Simulation summary

δ′-NbN (P63/mmc), started as P63/mmc (form 2); optB86b-vdW; average DOS within approximately ±0.2 eV of the Fermi level 0.207 states/eV per atom; mean magnitude of the group velocity on the Fermi surface 4.330 10⁵ m/s; relative energy E_rel vs. the P63/mmc (form 1) polymorph -174.0 meV atom⁻¹
D022 Ga3Nb, at 15 GPa; DFT (r2SCAN); average DOS within approximately ±0.2 eV of the Fermi level 0.124 states/eV per atom
CsCl-type HgLi; PBE+D3(BJ); average DOS within approximately ±0.2 eV of the Fermi level 0.290 states/eV per atom; mean magnitude of the group velocity on the Fermi surface 12.34 10⁵ m/s; modulus of rigidity (Hill average) 23.88 GPa; E_Hill 60.37 GPa; c11 61.20 GPa; c12 33.43 GPa
PbTaSe2 (No. 187); DFT (LDA); average DOS within approximately ±0.2 eV of the Fermi level 0.368 states/eV per atom; mean magnitude of the group velocity on the Fermi surface 5.099 10⁵ m/s
ZrNiGe2Si2 (C2); DFT-PBEsol; average DOS within approximately ±0.2 eV of the Fermi level 0.507 states/eV per atom
PdZrTe4 (No. 164); r2SCAN+rVV10; average DOS within approximately ±0.2 eV of the Fermi level 0.283 states/eV per atom
SnCdSe2 (No. 99), on the lattice of CdSnS2; rev-vdW-DF2; average DOS within approximately ±0.2 eV of the Fermi level 0.321 states/eV per atom; mean magnitude of the group velocity on the Fermi surface 4.048 10⁵ m/s
Fe3CoB2 (No. 42); DFT-PBEsol; average DOS within approximately ±0.2 eV of the Fermi level 0.734 states/eV per atom; spin polarization around the Fermi energy -19.79 %; max. atomic spin moment m_s 2.033 Bohr magnetons
BiInO2Te (I4mm); DFT-PBE; average DOS within approximately ±0.2 eV of the Fermi level 0.181 states/eV per atom
NbSiC2 (No. 156); revPBE; average DOS within approximately ±0.2 eV of the Fermi level 0.380 states/eV per atom
PdCo4Fe5 (No. 123); DFT-PBEsol (remark: doubtful); average DOS within approximately ±0.2 eV of the Fermi level 0.737 states/eV per atom
Pb2GaHg2Pt (No. 166), +1.5% shear strain between [0001] and [11-20]; DFT-PBE; average DOS within approximately ±0.2 eV of the Fermi level 0.380 states/eV per atom; energy difference ΔE with respect to the unstrained lattice 0.238 meV atom⁻¹; shear stress τ 0.199 GPa
alpha-stannous oxide, -1.2% biaxial strain in the (001) plane; WC; average DOS within approximately ±0.2 eV of the Fermi level 0.058 states/eV per atom
ordered TiS1.5Se0.5 (No. 156); rev-vdW-DF2 (remark: doubtful); average DOS within approximately ±0.2 eV of the Fermi level 0.265 states/eV per atom
MnCuLi4O4 (No. 10); LDA+U; average DOS within approximately ±0.2 eV of the Fermi level 0.301 states/eV per atom; spin polarization around the Fermi energy -16.18 %; max. atomic spin moment m_s 4.108 Bohr magnetons
MoTiN2 (No. 194), at 8 GPa; DFT-PBEsol; average DOS within approximately ±0.2 eV of the Fermi level 0.581 states/eV per atom